First-principles data

Formula & Symmetry & Theory & Closest Ti–Ti contact distance [Å] & Shortest Ti–V bond length [Å] \\
\hline
Ti2V & Cmmm & DFT (r2SCAN) & 2.70 & 2.73 \\